Computed values

According to HSE06+D3(BJ), As2 S1 Te2 (P2/m, monoclinic) (fixed Sb2STe2 cell) has a calculated E_g^dir of 0.713 eV.
According to HSE06, Na5 Np1 O6 (C2/m, monoclinic) (+1.5% biaxial strain parallel to (100)) has a calculated E_g^dir of 3.287 eV.
According to HSE06, Hg1 S5 Se1 Zn5 (P3m1, trigonal) (-0.8% uniaxial strain parallel to [0001]) has a calculated E_g^dir of 2.105 eV, a median optical transition energy E_med of 7.250 eV, a strain energy of 0.492 meV atom⁻¹ and a stress along the uniaxial loading direction (positive for tension) of -0.891 GPa.
According to GW (G0W0@PBE), ordered InSe0.5S0.5 (P-6m2, hexagonal) (+2% biaxial strain parallel to (0001)) has a calculated E_g^dir of 0.759 eV.
According to PBEsol+D3(BJ), In6GaAlN8 (P3m1) (+2.4% biaxial strain in the (0001) plane) has a calculated E_g^dir of 0.294 eV.
According to evGW0@PBEsol, Pb5 Se6 Zn1 (C2/m, monoclinic) (+2% uniaxial strain parallel to [001]) has a calculated E_g^dir of 0.916 eV.
At the HSE06 level, In3Ga2As2Sb3 (C2) shows a calculated E_g^dir of 0.440 eV.
According to HSE06+D3, antimonyl bromide (SbOBr) (P4/nmm, tetragonal) (+1.5% biaxial strain parallel to (001)) has a calculated E_g^dir of 2.877 eV, a m_h* (harmonic average over directions) of 0.733 m_e, a strain energy of 4.660 meV atom⁻¹ and an avg. in-plane stress (+ = tension) of 2.471 GPa.